Computed values

Rb2K2Ag2AsP (Pm)
functional: CAM-B3LYP
remark: doubtful: it includes the strain energy of another functional's geometry
energy of mixing from RbKAgP and RbKAgAs in the P21/m structure: 0.592 meV/atom